formula	space group	method	result
Na2LiMgH5	Cmc21	DFT-r2SCAN	convex hull distance ΔE_hull 58 meV/atom; cohesive energy 2.18 eV atom⁻¹; volumetric mass density 1.30 g/cm³
CaTi2Al20	Fd-3m	DFT-r2SCAN	Ca-site Vzz 0.00 ×10²¹ V/m²; Ti-site Vzz -3.03 ×10²¹ V/m²; quadrupole asymmetry parameter for titanium 0.00; Ti NQCC (absolute value) 18.1 MHz; position of the highest-frequency peak in the titanium NQR spectrum 3.88 MHz